PBE+D3(BJ) gives LaLiOS (space group P4/nmm, tetragonal) a lattice constant a of 3.982 angstrom, a lattice parameter c of 8.553 angstrom, a ρ of 4.749 g/cm3 and a mean nearest-neighbor separation of 2.383 angstrom.
HSE06@PBE gives RbAsF6 (space group R-3) a theoretical E_gap of 8.18 eV.
LDA gives TaAs (space group I41md, tetragonal) ((001) in-plane biaxial strain of -2.25%) a cell volume per atom of 16.4 Å³/atom.
optB86b-vdW predicts that TaGe (space group Fm-3m, cubic) (lattice fixed to that of HfGe) (remark: doubtful) has a mean Fermi speed of 5.455 10⁵ m/s.
revPBE predicts that PdAuSn2 (space group P-3m1, trigonal) (uniaxial strain ∥ [0001]: +1.5%) has a density of states within about 0.2 eV of the Fermi energy of 0.365 states/eV per atom and a mean Fermi speed of 9.297 10⁵ m/s.
LDA gives ordered CrSe0.5Te0.5 (space group Amm2, orthorhombic) ((100) in-plane biaxial strain of -2.25%) a magnetization M of 0.00 Bohr magnetons per atom.
SCAN predicts that Bi2PbHfO6 (space group Pmm2, orthorhombic) has a cell volume per atom of 17.0 Å³/atom.
LDA predicts that ordered LiTa0.5Nb0.5O3 (space group Fm-3m, cubic) (at a pressure of 2.5 GPa) has a cell volume per atom of 11.8 Å³/atom.